ZnTiNSb [P3m1] by DFT (PBE) -> average DOS within approximately ±0.2 eV of the Fermi level 0.559 states/eV per atom, mean carrier speed at the Fermi energy 2.387 10⁵ m/s
ZrHg3 intermetallic [Pm-3m] by PW91 -> average DOS within approximately ±0.2 eV of the Fermi level 0.900 states/eV per atom
CrCTe [Pmn21], +1% (010) biaxial strain by DFT-LDA -> average DOS within approximately ±0.2 eV of the Fermi level 0.325 states/eV per atom, spin polarisation near the Fermi level 71.72 %, maximum site-projected spin moment 2.562 μ_B
GeSb2Te4 [R-3m], -2.25% strain applied along the [1-100] axis by DFT (PBEsol) -> average DOS within approximately ±0.2 eV of the Fermi level 0.347 states/eV per atom, E_strain 1.943 meV atom⁻¹, σ_uniaxial (tensile > 0) -0.862 GPa
CuS (copper sulfide) [P42/mmc], +3% strain applied along the [110] axis by PW91 -> average DOS within approximately ±0.2 eV of the Fermi level 0.390 states/eV per atom, mean carrier speed at the Fermi energy 6.222 10⁵ m/s
perovskite-type Rh3YB [Pm-3m] by DFT-LDA -> average DOS within approximately ±0.2 eV of the Fermi level 0.676 states/eV per atom
La3TlC (lanthanum thallium carbide) [Pm-3m] by DFT (PBEsol) -> average DOS within approximately ±0.2 eV of the Fermi level 0.731 states/eV per atom, VRH shear modulus G 36.54 GPa, Hill-averaged Young's modulus 91.24 GPa, elastic constant C11 113.9 GPa, elastic constant C12 33.80 GPa, elastic constant C44 34.35 GPa
MnMo [Pm-3m] by optB86b-vdW -> average DOS within approximately ±0.2 eV of the Fermi level 1.488 states/eV per atom, mean carrier speed at the Fermi energy 3.356 10⁵ m/s